formula	symmetry	case	experiment	functional	remark	result
Sc2Se2Te	I-4m2	-	-	RPBE	doubtful: the gap is so narrow that the bands may be inverted	directional harmonic mean hole mass ⟨1/mh*⟩⁻¹ 1.022 m_0
zirconium disulphide	P21/c	-0.8% (010) biaxial strain	-	GFN1-xTB (tight binding)	-	directional harmonic mean hole mass ⟨1/mh*⟩⁻¹ 0.753 m_0; energy difference ΔE with respect to the unstrained lattice 0.591 meV per atom; mean biaxial stress (tension positive) -0.562 GPa
gallium monophosphide	-	(001)-plane biaxial strain: +2.4%, cell clamped out of plane	unstrained GaP (F-43m): hole mass = 0.5 m_e (mean value)	RPBE+D3	-	directional harmonic mean hole mass ⟨1/mh*⟩⁻¹ 0.177 m_0; energy difference ΔE with respect to the unstrained lattice 12.98 meV per atom; mean biaxial stress (tension positive) 3.980 GPa
Sn5S2Se8	P-3m1	-	-	PBE+D3(BJ)	-	directional harmonic mean hole mass ⟨1/mh*⟩⁻¹ 0.630 m_0
SnGe3Se3Te	Pm	shear strain of +5.4% between the [100] and [010] directions	-	SCAN	doubtful: the gap is so narrow that the bands may be inverted	directional harmonic mean hole mass ⟨1/mh*⟩⁻¹ 0.254 m_0
HfZr2TiO8	Cmm2	-3% biaxial strain in the (001) plane	-	r²SCAN	-	directional harmonic mean hole mass ⟨1/mh*⟩⁻¹ 1.924 m_0; energy difference ΔE with respect to the unstrained lattice 27.53 meV per atom; mean biaxial stress (tension positive) -12.11 GPa
W3MoS8	P-6m2	-	-	rVV10	-	directional harmonic mean hole mass ⟨1/mh*⟩⁻¹ 0.726 m_0; GH 38.17 GPa; E_Hill 94.30 GPa; elastic stiffness coefficient c11 221.5 GPa; elastic stiffness coefficient c12 53.64 GPa
In2AlP2As	P3m1	+3% biaxial strain in the (0001) plane, other dimensions held	-	r²SCAN	-	directional harmonic mean hole mass ⟨1/mh*⟩⁻¹ 0.195 m_0
Mo4SSe7	Pm	+3% (001) biaxial strain	-	GFN1-xTB (tight binding)	doubtful: it relaxed to a cell whose proportions differ from the given one's by over 8%	directional harmonic mean hole mass ⟨1/mh*⟩⁻¹ 1.277 m_0; energy difference ΔE with respect to the unstrained lattice 16.95 meV per atom; mean biaxial stress (tension positive) 4.319 GPa
Ga3B2N5	I-4m2	shear strain of +1.5% between the [001] and [110] directions	-	r²SCAN	-	directional harmonic mean hole mass ⟨1/mh*⟩⁻¹ 0.516 m_0; energy difference ΔE with respect to the unstrained lattice 1.189 meV per atom; shear stress σs 2.798 GPa
BiAl3O6	R3	-	-	BLYP	-	directional harmonic mean hole mass ⟨1/mh*⟩⁻¹ 2.027 m_0
AlInGa2S6	R3	+1.5% axial strain in the [11-20] direction	-	LDA	-	directional harmonic mean hole mass ⟨1/mh*⟩⁻¹ 0.585 m_0; energy difference ΔE with respect to the unstrained lattice 1.386 meV per atom; tension-positive uniaxial stress 1.682 GPa